DFT results

Ta2Nb3Ru (space group Cmmm) by r²SCAN (remark: metallic, and in good metals electrons carry most of the heat) → ratio of bulk modulus to shear modulus 2.65, longitudinal sound velocity vL 5.14 km/s, shear wave velocity 2.58 km/s, vm 2.89 km/s, Debye temperature (ΘD) 334 K, κ_min 0.86 W/m-K
VIr2Pt (space group P4/mmm) by r²SCAN → bare intraband plasma frequency ħω_p 6.00 eV, percentage of solar radiation absorbed by an opaque slab 33 %, luminous transmittance of a 10 nm thick film 7 %, width of the hyperbolic region 0.00 eV, average interband ε₂ between 800 and 2500 nm 42
CsPtAtO6 (space group P312) by r²SCAN → mh* (ab plane) 3.4 m_0, c-axis hole effective mass 16 m_0
LiAuSb (space group F-43m) by r²SCAN → imaginary dielectric function ε2 (interband only) at 3 eV 2.9, imaginary dielectric function ε2 (interband only) at 5 eV 10
Sr2Pd5Cu2Bi (space group P4/mbm) by r²SCAN → reflectivity at 450 nm 51 %, reflectivity at 550 nm 54 %, reflectivity at 633 nm 55 %, reflectivity at 650 nm 55 %
Rb2CoRh2S4 (space group Fmmm) by r2SCAN shifted to the HSE06 gap → theoretical excess of the optical onset over the energy gap 0.32 eV, lowest photon energy with direct absorption coefficient α_dir ≥ 10 μm⁻¹ 1.59 eV, α at 589 nm (direct transitions only) 21 per μm, maximum theoretical PV efficiency for a 0.5-micrometer-thick absorber (direct absorption only) 24.8 %
SrAg3Al2 (space group Pnma) by r²SCAN → shortest Ag–Al distance 2.62 Å, shortest Sr–Ag distance 3.27 Å
Au8ZnIn2 (space group Immm) by r²SCAN → 400–700 nm absorption cross section per volume of a sphere in water in the small-particle limit 22 μm²/μm³, 700–1350 nm absorption cross section per volume of a sphere in water in the small-particle limit 2.0 μm²/μm³
C4H14Cl2N2OV (space group C2/c) by r2SCAN+rVV10 → VB effective density of states at 300 K 6.8e+20 cm⁻³, energy offset ΔE to the next same-spin valence band 0.00 eV, separation of the valence-band edges of the two spin channels 1.88 eV
LiScNpS4 (space group Imma) by r²SCAN → E_above_hull 29 meV per atom, cohesive energy 5.05 eV atom⁻¹, crystallographic density Dx 4.25 g/cc, formation energy with SOC -1.933 eV atom⁻¹
Zr4TcZn3 (space group P4/mmm) by r²SCAN → shortest Zr–Tc distance 2.83 Å, shortest Zr–Zn distance 2.88 Å
ZrTeS2 (space group P21/m) by r2SCAN+rVV10 → elastic stiffness C44 19.4 GPa, elastic stiffness C55 10.0 GPa, elastic stiffness C66 31.2 GPa, elastic stiffness C15 -6.1 GPa, elastic stiffness C25 -0.1 GPa, elastic stiffness C35 4.1 GPa
Cs2KAuF6 (space group Fm-3m) by HSE06 → theoretical smallest direct band-gap energy Eg,dir 3.09 eV, theoretical band gap with SOC 3.00 eV
RbPaAs2 (space group R-3m) by r2SCAN+rVV10 → electron effective mass m* 7.50 m_0
CaMoO3 (space group P-1) by r2SCAN+U → effective electron mass m*e (∥ [1−10]) 0.67 m_0, me* along c 17 m_0
Rb3PbNi2F9 (space group P-3m1) by r2SCAN+U → magnitude of the Ni spin magnetic moment with spin-orbit coupling 1.73 μ_B
V2W4Al3C3 (space group C2/c) by r²SCAN → E_f -0.2 eV atom⁻¹
TiFeAl (space group Cmcm) by r²SCAN → average interband ε₂ between 800 and 2500 nm 31
Ac3Nb2N5S2 (space group I4/mmm) by r²SCAN → N 2p electron count per atom (filled states) 4.0, occupied N 2p band center relative to the valence band maximum -2.71 eV, S 3p electron count per atom (filled states) 4.5, occupied S 3p band center relative to the valence band maximum -2.28 eV
C18H14N4 (space group P-1) by r2SCAN+rVV10 → average Bader volume per C atom 9.5 Å^3, average Bader volume per H atom 6.1 Å^3, average Bader volume per N atom 16.7 Å^3
Sr2Ir2Ge (space group C2/c) by r²SCAN → bare intraband plasma frequency ħω_p 1.81 eV, unscreened plasma energy (minimum over polarisation directions) 1.15 eV, lowest bulk plasmon energy 12.19 eV, percentage of solar radiation absorbed by an opaque slab 54 %, luminous transmittance of a 10 nm thick film 29 %, width of the hyperbolic region 0.00 eV
Sr4SbNTe (space group Cmcm) by r2SCAN+rVV10 → shortest Sr–N distance 2.54 Å, shortest Sr–Sb distance 3.33 Å, shortest Sr–Te distance 3.40 Å
Ag3Zr3S8 (space group R-3m) by r²SCAN → ωp 1.67 eV, Fermi-surface rms average of vF 2.57 ×10⁵ m/s, interconnect figure of merit ρλ 47.6 ×10⁻¹⁶ Ω m², minimum plasma frequency 1.51 eV, largest intraband plasma frequency 1.94 eV, electrical resistivity times electron mean free path (ρ·λ) for transport along the best axis 38.0 ×10⁻¹⁶ Ω m²
rock-salt LaSb (space group Fm-3m) by r2SCAN+rVV10 → imaginary dielectric function ε2 (interband only) at 3 eV 11, imaginary dielectric function ε2 (interband only) at 5 eV 11